Simulation summary

1. gas-phase reaction NiHI → Ni + HI: r²SCAN-D4//PBE0-D3(BJ) (remark: not checked against measurements; the saddle lies below the separated products; the program warned about an electronic state) ΔH‡_298K for a single step 166.1 kJ/mol
2. Al2O3 (amorphous), reaction Al-O + NH3 → Al-NH2 + H-O of one molecule with one Al-O bond, at one 1.91 Å bond picked as typical, with the attacked Al bonded to 5 O, and the leaving O to 4 Al at angles of 91°, 92° and 156° to the bond, with the molecule beside it, before it reacts: r²SCAN+rVV10 (remark: a learned potential made the glass; other bonds change too; the starting state may be no true minimum) separation between the Al under attack and the departing O 1.89 Å, Al(attacked)–N(molecule) distance 3.07 Å, r(N_mol···H_transferred) 1.02 Å, distance d(O–H) between the leaving and transferred atoms 4.90 Å
3. reaction Al(CH3)3F* → Al(CH3)2F* + CH3* on Al-terminated γ-TiAl(110): harmonic transition-state theory on r²SCAN+rVV10//rev-vdW-DF2 (remark: the same calculation in rev-vdW-DF2 missed its lab check on barriers; the slab's lower magnetic state isn't used) log10 of the forward rate coefficient in s⁻¹ at 200 °C 10.2, log10 of the forward rate coefficient in s⁻¹ at 300 °C 10.5, log10 of the forward rate coefficient in s⁻¹ at 400 °C 10.7, log₁₀(k_−1/s⁻¹), reverse step, per site with θ = 1 for each reacting adsorbate, T = 300 °C 7.1
4. α-arsenic tritelluride, Ge_As, Wyckoff position 4i, 6-fold coordinated by Te, average bond length 2.87 Å: DD-RSH-CAM (remark: this method missed its lab check) lowest charge state that is stable -1 e